Simulation summary

r2SCAN run on 4H-SiC (P63mc), C on Si's site next to Cl on C's site, 4H polytype, charge +3, on the Si site with 4 C at 1.88 to 1.89 Å and the C site with 4 Si at 1.88 to 1.90 Å (remark: such values missed their lab check) finished: defect-induced change in the 1s binding energy of one carbon atom 1.2 Å from the center of the defect (initial-state model, relative to the perfect crystal) = 5.07 eV, initial-state C 1s core-level binding-energy shift relative to the perfect crystal (single atom 2.0 Å from the defect center, lower value of the 2 inequivalent sites at that distance) = 2.30 eV, initial-state C 1s core-level binding energy shift relative to the pristine crystal, averaged over 2 atoms at 2.0 Å from the defect center (higher value of 2 inequivalent site types at that distance) = 2.37 eV, defect-induced change in the 1s binding energy of one carbon atom 3.3 Å from the center of the defect (initial-state model, relative to the perfect crystal) = 1.38 eV